Simulation summary

low-cristobalite SiO₂(101) (single-silanol coverage: 4.9 nm⁻²), band of the O-H stretch of hydrogen-bonded OH bonded to Si (the lower in wavenumber of 2 such; one mode per cell) at the reacting site after the step O-Ru(C5H5)(CO)2* + H2O → O-Ru(OH)(CO)2* + CpH (earlier: RuCpEt(CO)2 binds at O-H and loses Et as C2H6), cell area 1.6 nm² | r²SCAN+rVV10 (remark: the product may have lower forms) | average length of the stretching bonds 1.017 Å | bond-parallel Cartesian force constant k_∥ between the two bonded atoms 26.7 eV/Å² | hydrogen-to-oxygen distance in the hydrogen bond 1.50 Å